Within DFT-r2SCAN, the H$_{i}$ defect in Al$_2$MgN$_4$Sn (I$\bar{4}$, no. 82) is found to have a H binding energy (one added atom) of -1.94 eV, a lattice volume expansion due to a single hydrogen interstitial of 7.3 Å3 and a Δμ$_{tot}$ of the cell upon incorporation of a single H atom of 1 μB.
The H$_{i}$ defect in Al$_2$P$_4$SnZn (I$\bar{4}$, no. 82) was studied in r2SCAN+rVV10 (remark: may include the filling of a band), where its H binding energy (one added atom) equals -1.66 eV.
The H$_{i}$ defect in B$_4$BeW$_4$ (Cmcm, no. 63) was studied in DFT-r2SCAN, where its H binding energy (one added atom) equals -1.73 eV and its lattice volume expansion due to a single hydrogen interstitial equals 2.7 Å3.
The H$_{i}$ defect in Au$_3$Sb$_4$Y$_3$ (I$\bar{4}$3d, no. 220) was studied in DFT-r2SCAN, where its H binding energy (one added atom) equals -1.29 eV, its lattice volume expansion due to a single hydrogen interstitial equals 6.6 Å3 and its Δμ$_{tot}$ of the cell upon incorporation of a single H atom equals 0.00 μB.
The H$_{i}$ defect in Al$_2$As$_4$CdSn (I$\bar{4}$, no. 82) was studied in r2SCAN+rVV10 (remark: may include the filling of a band), where its H binding energy (one added atom) equals -1.43 eV.
Within DFT-r2SCAN, the H$_{i}$ defect in CrN$_4$VZr$_2$ (Cm, no. 8) is found to have a H binding energy (one added atom) of -1.83 eV, a lattice volume expansion due to a single hydrogen interstitial of 3.0 Å3 and a Δμ$_{tot}$ of the cell upon incorporation of a single H atom of -0.69 μB.
The H$_{i}$ defect in B$_2$C$_2$Mg (Cmce, no. 64) was studied in DFT-r2SCAN, where its H binding energy (one added atom) equals -1.44 eV, its lattice volume expansion due to a single hydrogen interstitial equals 0.8 Å3 and its Δμ$_{tot}$ of the cell upon incorporation of a single H atom equals 0.81 μB.
The H$_{i}$ defect in Ca$_6$In$_3$Mg$_{20}$ (R$\bar{3}$m, no. 166) was studied in DFT-r2SCAN, where its H binding energy (one added atom) equals 0.53 eV, its lattice volume expansion due to a single hydrogen interstitial equals -1.8 Å3 and its Δμ$_{tot}$ of the cell upon incorporation of a single H atom equals 0.00 μB.
The H$_{i}$ defect in NiSn (P6$_3$/mmc, no. 194) was studied in DFT-r2SCAN, where its H binding energy (one added atom) equals -0.41 eV, its lattice volume expansion due to a single hydrogen interstitial equals 4.2 Å3 and its Δμ$_{tot}$ of the cell upon incorporation of a single H atom equals 0.00 μB.
Within DFT-PBEsol, the H$_{i}$ defect in Dy$_6$Ni$_{16}$Si$_7$ (Fm$\bar{3}$m, no. 225) (remark: 4f moments left out) is found to have a H binding energy (one added atom) of 1.36 eV, a lattice volume expansion due to a single hydrogen interstitial of -0.4 Å3 and a Δμ$_{tot}$ of the cell upon incorporation of a single H atom of 0.00 μB.
Interstitial H in ReGaSi (P4/nmm) was studied in DFT-r2SCAN, where its H binding energy (one added atom) equals -1.55 eV, its lattice volume expansion due to a single hydrogen interstitial equals 3.3 Å3 and its Δμ$_{tot}$ of the cell upon incorporation of a single H atom equals 0.00 μB.
Within DFT-r2SCAN, interstitial H in ZrTi2N3 (P3112) is found to have a H binding energy (one added atom) of -1.84 eV, a lattice volume expansion due to a single hydrogen interstitial of 2.6 Å3 and a Δμ$_{tot}$ of the cell upon incorporation of a single H atom of 0.00 μB.
Within DFT-r2SCAN, interstitial H in Ni2GaSi3 (Pn-3m) is found to have a H binding energy (one added atom) of -1.27 eV, a lattice volume expansion due to a single hydrogen interstitial of 3.7 Å3 and a Δμ$_{tot}$ of the cell upon incorporation of a single H atom of 0.00 μB.
The H$_{i}$ defect in half-Heusler CoSbTi was studied in DFT-r2SCAN, where its H binding energy (one added atom) equals -1.30 eV, its lattice volume expansion due to a single hydrogen interstitial equals 3.6 Å3 and its Δμ$_{tot}$ of the cell upon incorporation of a single H atom equals 0.79 μB.
Interstitial H in Fe16Co32Si15 (Im-3m) was studied in DFT-r2SCAN, where its H binding energy (one added atom) equals 0.03 eV, its lattice volume expansion due to a single hydrogen interstitial equals 1.9 Å3, its Δμ$_{tot}$ of the cell upon incorporation of a single H atom equals 0.99 μB and its net moment loss −ΔM on addition of one H atom equals -0.99 μB.
The H$_{i}$ defect in Al$_4$B$_2$MgO$_{10}$ (P2$_1$/c, no. 14) was studied in DFT-r2SCAN, where its H binding energy (one added atom) equals -3.71 eV, its lattice volume expansion due to a single hydrogen interstitial equals 3.1 Å3 and its Δμ$_{tot}$ of the cell upon incorporation of a single H atom equals 1 μB.